DFT results

v2-sregTM run on LaRuAsO (P4/nmm, No. 129) finished: density of states within about 0.2 eV of the Fermi energy = 0.276 states/eV per atom
SevenNet-l3i5 (machine-learned potential) run on Ta14MoW (Cmmm, No. 65) finished: polycrystalline shear modulus in the Voigt-Reuss-Hill approximation = 28.25 GPa, Young's modulus E in the Hill approximation = 80.99 GPa, highest Γ-point phonon frequency of the simulation cell = 167.2 cm^-1, alloy formation enthalpy from the Cmmm parent compounds Ta7Mo and Ta7W = -0.824 meV/atom, ν_VRH = 0.433, longitudinal sound speed in the polycrystalline material = 3.855 km s⁻¹
HISS run on KNa2BO3 (Pmmn) finished: computed width of the largest electronic gap close to EF = 5.627 eV, computed ε(lowest unoccupied) − ε(highest occupied) = 5.627 eV
optB86b-vdW run on 6R-CaSi2 (R-3m), neutral H interstitial, 24-atom cell, Si-rich (remark: doubtful: it includes the strain energy of another functional's geometry) finished: formation energy E_f = 0.30 eV
SOGGA11 run on TiTa2Mo (Immm), Sn substituting for Ta, 1 in 18 (remark: doubtful: the average over energy may be far from the value at the Fermi level itself, and can even change the other way) finished: density of states within about 0.4 eV of the Fermi energy = 1.086 states/eV per atom
HSE06+D3(BJ) run on NbWS3Te (Pm, No. 6), neutral vacant S site (site 2 of 3), 36-atom cell, from the pure elements (remark: doubtful: it includes the strain energy of another functional's geometry) finished: formation energy E_f = 3.71 eV
DFT-r2SCAN run on Mn2Pd5Cu (I4/mmm, No. 139) finished: density of states within about 0.4 eV of the Fermi energy = 0.566 states/eV per atom, spin polarization near EF = -11.62 %, largest single-site spin moment (m_max) = 4.221 μ_B
PBEsol+SOC run on Pd2AgTe4 (Fd-3m), Na substituting for Ag, 1 in 8 (remark: doubtful) finished: substitutional energy = -0.57 eV